Q: What does r2SCAN meta-GGA give for a near-interface O vacancy with 2 N substituting for 2 adjacent O in model 2 of a-SiO<sub>2</sub> on a-InGaZnO<sub>4</sub> (z = 1.3 Å into amorphous InGaZnO<sub>4</sub>, with z = 0 at interface 2) (remark: one site in one model; the glass itself may hold the carrier; a nearby site is lower; a lower state of another sort isn't counted; the defect moves or rebonds away from this site; includes a wider rearrangement of the stack; an unsure charge correction; the same calculation in HSE06 missed its lab check)?
A: The transition level above valence band of amorphous InGaZnO4 (+4/+3) is 0.19 eV and the transition level above valence band of amorphous InGaZnO4 (+3/0) is 0.59 eV.